Computed values

- a-InGaZnO$_{4}$:O_i, at a site where it rests at charge 0 as a peroxide ion, with O bonded to Zn at 1.94 Å, In at 2.19 Å, and O bonded to In at 2.16 Å, In at 2.20 Å, In at 2.30 Å: r²SCAN (remark: a learned potential made the glass; not checked against measurements, and a related check on crystals missed; the RPA puts such levels lower in energy; one site in one model) (-2/0) thermodynamic transition level below the conduction band edge 0.59 eV
- O_3≡Si• defect near the SiO$_{2}$/Si(001) interface (model 2), 2.6 Å into the amorphous SiO2 from interface 1, total charge 0, reaction: Si-H + H′2 → Si-H′ + HH′: RPBE (remark: one path at one site in one model; the same calculation in HSE06 missed its lab check) initial-state energy E$_{IS}$ referenced to the isolated neutral passivated dangling bond and H$_{2}$(g) 0.10 eV, energy of the activated complex (ref. charge-neutral passivated site alone and free H$_{2}$) 2.99 eV, ΔE of the final state (reference: passivated site alone at q = 0 and free H$_{2}$) 0.24 eV
- gaseous Si(nPr)⁻, triplet, anion of: propylsilicon: PBE0-D3(BJ)//ωB97X-D3(BJ) (remark: the singlet is spin-contaminated, so the true gap is probably about twice this) electronic energy difference (singlet minus triplet) 0.21 eV
- alpha-quartz SiO2 in P3221, interstitial Pt, charge -1, spin 1/2, about C1 symmetry, nucleus: O with 2 Si at 1.60 to 1.86 Å and 1 Pt at 2.35 Å, 2.35 Å from the atom with the most spin: r²SCAN on HSE06 geometries (remark: this charge is never the stable one) ¹⁷O quadrupolar coupling constant C$_{Q}$ 3.94 MHz, local spin population from Voronoi analysis 0.194 electrons
- amorphous Ga-Zn mixed oxide with a molar Ga-to-Zn ratio of 1:2, Zn atom (neighbours O at 1.91, 1.98, 2.00 and 2.04 Å; nearest metal Zn at 2.73 Å; 3.41 Å from the defect) at interstitial H (charge 0; as H on metal; nearest metals Zn at 1.7 Å, Ga at 1.9 Å, Ga at 2.7 Å, Zn at 2.9 Å and Ga at 2.9 Å): LAK on r²SCAN geometries (remark: a learned potential made the glass; the structure isn't a minimum in HSE06; the isotropic part lacks core polarization; this form is never the stable one in HSE06) isotropic ⁶⁷Zn hyperfine coupling constant -7.8 MHz, principal ⁶⁷Zn hyperfine coupling constant of smallest magnitude -6.6 MHz, principal ⁶⁷Zn HFCC (middle in magnitude) -8.0 MHz, largest-magnitude ⁶⁷Zn A-tensor principal component -8.8 MHz
- reaction Ru(EtCp)2* + H* → Ru(EtCp)* + EtCpH* on Ru(0001) precovered with 5.0 H per nm², 1.59 nm² cell, EtCpH: 1-ethylcyclopentadiene: rev-vdW-DF2 (remark: this method missed its lab check on clean surfaces' barriers; the search may have missed a lower arrangement of the layer; the clean surface's value is doubtful; only an estimate, as no saddle converged; the clean surface's cell may differ in width; it binds differently on the clean surface) transition-state energy relative to that on the clean surface, both referenced to the gas phase 0.49 eV
- bare Al(111), C atom (bonded to 2 H, C and Zn; one of 2 alike) of intact adsorbed ZnEt2, coverage 0.91 per nm²: r²SCAN ΔSCF on r²SCAN+rVV10 geometries (remark: not checked against measurements; at best metastable, as a reacted form is lower) core-level C 1s binding-energy shift (relative to C bonded to 2 H, C and Zn in gaseous ZnEt2, after adding the adsorbate-free surface's work function) -2.23 eV, initial-state part of the C 1s shift (relative to C bonded to 2 H, C and Zn in gaseous ZnEt2, after adding the adsorbate-free surface's work function) 0.38 eV, final-state (screening) part of the C 1s shift (relative to C bonded to 2 H, C and Zn in gaseous ZnEt2, after adding the adsorbate-free surface's work function) -2.61 eV
- electron-impact cracking of CF$_{3}$CH=CHF gas to F⁺ + CF$_{3}$CHCH + 2e⁻, parent molecule: (E)-1,3,3,3-tetrafluoropropene: r²SCAN-D4//ωB97X-D3(BJ) reaction threshold energy from thermochemistry at 0 K 22.73 eV
- Al at the coincidence interface between Cu(111) and bilayer graphene, one solute atom per 0.66 nm², matched at 12:13 surface cells, rotated by 16.1°, graphene strained by -1.5% and -1.5%: r²SCAN+rVV10 (remark: the same calculation in r2SCAN missed its lab check; an idealized interface, with no sites tried inside the graphene) free-surface minus interface segregation energy per solute atom (Rice-Wang, negative = embrittling), with the solute on the Cu fracture surface -0.14 eV, change in work of separation per unit area (solute on the Cu fracture surface) -0.03 J m-2
- 4H-silicon carbide, S at the Si position (SSi), on the quasi-cubic site of Si, net spin 1 μB at charge -1 and 0 μB at charge -2: HSE06 mass-weighted lattice relaxation ΔQ between the -1 and -2 charge states 1.28 amu^½ Å, largest atomic displacement between the -1 and -2 charge states 0.27 Å
- AlN(0001) with 0.75 ML OH and 0.25 ML H$_{2}$O on the top-layer Al atoms, band of the scissor of OH2 bonded to Al (the higher in wavenumber of 2 such; one mode per cell), 1.0 nm² cell: PBEsol (remark: not checked against measurements; the slab has an unscreened polarization field; rough, from few k-points) in-plane IR intensity per cell (x + y) 120 km/mol
- reaction HMe-amd* → Me-amd* + H* on Al-terminated RuAl(100), HMe-amd: N,N'-dimethylacetamidine, Me-amd: N,N'-dimethylacetamidinate: r²SCAN+rVV10//rev-vdW-DF2 (remark: the same calculation in rev-vdW-DF2 missed its lab check) energy barrier for the surface reaction from the adsorbed initial state 0.79 eV, TS energy vs. gas-phase reactant -1.14 eV
- decomposition of adsorbed SiCl$_{3}$N(C(CH$_{3}$)(NCH$_{3}$))(CH$_{3}$) to adsorbed SiCl$_{2}$N(C(CH$_{3}$)(NCH$_{3}$))(CH$_{3}$) and an adsorbed chlorine atom on the silicon-terminated (011) surface of IrSi (indexed with b < a < c): harmonic transition-state theory on r²SCAN+rVV10//rev-vdW-DF2 (remark: the same calculation in rev-vdW-DF2 missed its lab check on barriers; a lower, chelated state may have been missed; DFT didn't follow the whole path) log10 of the forward rate constant in s⁻¹ at 200 °C 7.1, log10 of the forward rate constant in s⁻¹ at 300 °C 8.1, log10 of the forward rate constant in s⁻¹ at 400 °C 8.7
- *SiCl$_{2}$N(CH$_{3}$)$_{2}$ → *N(CH$_{3}$)$_{2}$ + *SiCl$_{2}$ on the Si-terminated (10$\bar{1}$2) facet of TaSi$_{2}$: r²SCAN+rVV10//rev-vdW-DF2 (remark: the same calculation in rev-vdW-DF2 missed its lab check; the barrier may be far too high, as the path may not begin at the reactant's lowest pose) energy barrier for the surface reaction from the adsorbed initial state 0.96 eV
- gallium antimonide in F$\bar{4}$3m, No. 216, C substituting for Sb at the (110) antiphase boundary, charge -1, relative to its site in the bulk: HSE06 on r²SCAN geometries (VASP) (remark: not checked against measurements) segregation energy at a site with 3 gallium and 1 antimony neighbours, 1.2 Å from the fault centre 0.194 eV, relative energy of the site adjacent to 4 gallium atoms at a distance of 3.2 Å from the middle of the fault -0.011 eV
- polar orthorhombic (Pca21) Hf$_{0.5}$Zr$_{0.5}$O$_{2}$ with Si on 6.25% of the cation sites, (001) film at -2% biaxial strain, one quasi-random Hf15Zr15Si2O64 cell: PBEsol (remark: not checked against measurements) a lattice parameter 5.177 Å, lattice parameter b 4.918 Å, cell parameter c 5.086 Å
- isolated S⁰–S⁰ atom pair, lowest electronic state found, classical scattering by the repulsive part of the potential, by centre-of-mass energy: scalar-relativistic Hartree-Fock (remark: not checked against measurements) σ$_{MT}$(E = 100 eV) 3.23 Å², σ$_{MT}$(E = 300 eV) 1.78 Å², σ$_{MT}$(E = 1000 eV) 0.777 Å², σ$_{MT}$(E = 3000 eV) 0.328 Å²
- bare Ir(111), etch step HCl(g) → Cl (on 1 Ir) + H (on 1 Ir) (HCl breaking its H-Cl bond), 1.02 nm² cell: r²SCAN+rVV10 ZPVE correction to the activation barrier from the adsorbed state -0.06 eV, zero-point energy correction to the transition-state energy, relative to the separated reactants -0.03 eV, zero-point energy contribution to the adsorption energy prior to reaction 0.03 eV, zero-point energy correction to the reaction energy, from separated reactants to product 0.03 eV
- BN in F-43m, interstitial Ni, neutral, 1e20 defects/cm³: HSE06 (partly with r²SCAN force constants) + T-matrix and Boltzmann transport (remark: the same calculation in r2SCAN missed its lab check) average phonon-defect scattering rate at 3 THz due to force-constant changes only 10 ns⁻¹, average phonon-defect scattering rate at 4 THz due to force-constant changes only 79 ns⁻¹, average phonon-defect scattering rate at 6 THz due to force-constant changes only 330 ns⁻¹, average phonon-defect scattering rate at 8 THz due to force-constant changes only 290 ns⁻¹, average phonon-defect scattering rate at 12 THz due to force-constant changes only 150 ns⁻¹, average phonon-defect scattering rate at 16 THz due to force-constant changes only 160 ns⁻¹
- CH$_{3}$ adsorbed on the Si-terminated CoSi$_{2}$(111) surface precovered with 16.1 Si atoms/nm², 1.12 nm² cell: rev-vdW-DF2 net Bader charge of the adsorbate -0.61 e, work-function difference between the surface with and without the adsorbate -0.27 eV, highest harmonic vibrational frequency of the adsorbate 3026 cm⁻¹
- SiHCl$_{2}$* → SiHCl* + Cl* on the Si-terminated tetragonal MoSi$_{2}$(112) surface: optB88-vdW//rev-vdW-DF2 (remark: not checked against measurements) ΔE$_{rxn}$ (species adsorbed separately) -0.30 eV
- bare amorphous Al2O3, reaction Al* + BCl3(g) → [1 B in Al's place]* + AlCl3(g) at a top Al atom (originally bonded to 3 O), 1.11 nm² cell: RPBE//r²SCAN+rVV10 (remark: not checked against measurements; one patch of a glass that a learned potential made) reaction energy of the conversion -1.54 eV
- bcc Mo Σ13 (431)[$\bar{1}$11] symmetric tilt grain boundary containing Re, one solute atom per 1.01 nm²: r²SCAN (remark: not checked against measurements) energy change on moving the solute from a substitutional site in bulk Mo to its most stable site on either fracture surface -0.11 eV
- amorphous indium gallium zinc oxide with an atomic ratio of In:Ga:Zn = 2:1:3, Zn atom (bonded to 5 O; 2.63 Å from the defect) at interstitial H (charge -1; as H on metal; nearest metals Ga at 1.6 Å, Ga at 2.0 Å, Zn at 2.6 Å, Zn at 3.1 Å and In at 3.3 Å): HSE06 on r²SCAN geometries (remark: such values missed their lab check; a learned potential made the glass; usually not the lowest form at this charge) zinc-67 quadrupolar coupling C_Q -23.7 MHz